First-principles data

HSE06@PBE gives tetragonal magnesium fluoride ((001) in-plane biaxial strain of +1%, no out-of-plane cell relaxation) a computed Eg (direct) of 9.224 eV. When unstrained MgF2 (P42/mnm) is measured, the band gap is 12.2 eV.

DFT (r2SCAN) gives NbTa2TiSi8 (space group Pmm2) a D(E) averaged from about 0.4 eV below to about 0.4 eV above EF of 0.383 states/eV per atom.

AM05 gives potassium cobalt fluoride (KCoF3) (space group P4/mmm) (uniaxial strain ∥ [100]: -3%) a total magnetic moment per atom of 0.00 μB per atom.

GFN1-xTB (tight binding) predicts that In7P2As5 (space group R3m) has a bulk modulus K of 57 GPa.

PBE0@PBE predicts that a two-dimensional crystal of W3Se5Te has a computed Eg (direct) of 2.522 eV.

HSE06@PBE predicts that PbS (space group Cmcm) has a computed Eg (direct) of 1.540 eV. In the lab, PbS (rocksalt, Fm-3m) shows a smallest direct gap of 0.41 eV (300 K, direct).

DFT (PBEsol) gives In3AlN4 (space group P3m1) (remark: doubtful: the gap is so narrow that the bands may be inverted) an average electron effective mass of 0.05 m_e.

SevenNet-l3i5 (machine-learned potential) predicts that Hg2SSe (space group P3m1) (remark: without LO-TO splitting) has a maximum zone-center phonon frequency (no LO-TO splitting) of 248 cm-1.

DFT (r2SCAN) gives Ru2B3 (space group P63/mmc) a D(E) averaged from about 0.2 eV below to about 0.2 eV above EF of 0.193 states/eV per atom.

MACE-MPA-0 (machine-learned potential) predicts that BiRh2Zr2Sb (space group R3m) (uniaxial strain ∥ [0001]: +1%) has a volume per atom of 21.7 Å3/atom.

PET-MAD-S 1.6 (machine-learned potential) gives In (space group I4/mmm) (+1.2% biaxial strain in the (001) plane) an E_strained − E_unstrained of 0.679 meV per atom and an average in-plane normal stress (+ tensile, − compressive) of 0.328 GPa.

DFT (PBE) predicts that Co7Zr4Ge6 (space group Im-3m) (uniaxial strain ∥ [110]: -0.5%) has a volume per atom of 14.4 Å3/atom.

MACE-MPA-0 (machine-learned potential) gives NbTaRb2O6 (space group Fm-3m) (with the lattice vectors of K2TaNbO6) a lowest optical phonon frequency at Γ (imaginary shown as negative) of -120.8 cm-1.

DFT (PBE) gives Ga3PAsSb (space group P3m1) (remark: doubtful) a single-crystal elastic constant C44 of 33.05 GPa, a ν (Hill average) of 0.259, an empirical Vickers hardness estimate of 4.923 GPa, a longitudinal wave velocity of the polycrystalline aggregate of 4.536 km s⁻¹, a polycrystalline shear wave velocity of 2.587 km s⁻¹ and a Debye temperature from elastic constants of 293.4 K.

DFT (r2SCAN) gives zirconium silicon telluride (ZrSiTe) (space group P4/nmm) (remark: doubtful: it relaxed to a cell whose proportions differ from the given one's by over 8%) a single-crystal elastic constant C33 of 27.52 GPa, a single-crystal elastic constant C44 of 21.04 GPa, a ν (Hill average) of 0.176, a longitudinal wave velocity of the polycrystalline aggregate of 3.881 km s⁻¹, a polycrystalline shear wave velocity of 2.433 km s⁻¹ and a Debye temperature from elastic constants of 280.0 K.

DFT (PBE) predicts that PtMgSr3O6 (space group R-3c) (uniaxial strain ∥ [1-100]: -0.8%) has an E_strained − E_unstrained of 0.486 meV per atom and a uniaxial tensile stress (negative in compression) of -1.213 GPa.